DFT-r2SCAN run on tetragonal Be2Cu5Co3 (space group P4/mmm, no. 123) finished: volume = 10.4 Å³/atom
DFT-r2SCAN run on monoclinic GaYO3 (space group C2/c, no. 15) finished: volume = 13.3 Å³/atom
r2SCAN+U run on tetragonal OsCrSr2O6 (space group P4/nnc, no. 126) finished: volume = 11.9 Å³/atom
DFT-r2SCAN run on GaMo3O6 (space group C2/m) finished: volume = 11.8 Å³/atom
r2SCAN+U+rVV10 run on triclinic SnCoF7 (space group P-1, no. 2) finished: volume = 11.8 Å³/atom
r2SCAN+rVV10 run on monoclinic Hg3BiSeS3Br (space group Pm, no. 6) finished: volume = 27.6 Å³/atom
r2SCAN+rVV10 run on triclinic VCu3S3 (space group P1, no. 1) finished: volume = 16.3 Å³/atom
DFT-r2SCAN run on La3Fe4Sn13 (space group Pm-3n) finished: volume = 23.6 Å³/atom
DFT-HSE06 run on triclinic ReNbBiO6 (space group P-1, no. 2) finished: volume = 12.7 Å³/atom
r2SCAN+rVV10 run on hexagonal ZnRbSb (space group P63/mmc, no. 194) finished: volume = 32.9 Å³/atom
DFT-r2SCAN run on cubic Nb3Hf5 (space group Im-3m, no. 229) finished: volume = 20.8 Å³/atom
r2SCAN+U run on monoclinic Mo2Mg7O10 (space group C2, no. 5) finished: volume = 10.3 Å³/atom
PBE0 run on Ca4Pd3RhF16 (space group P-1) finished: volume = 14.2 Å³/atom
DFT-r2SCAN run on monoclinic Nb5Mg3Ca (space group Cm, no. 8) finished: volume = 21.8 Å³/atom
r2SCAN+U+rVV10 run on tetragonal Co2O3 (dicobalt trioxide) (space group I-4m2, no. 119) finished: volume = 11.5 Å³/atom
DFT-r2SCAN run on hexagonal GaInCr4C2 (space group P-6m2, no. 187) finished: volume = 12.7 Å³/atom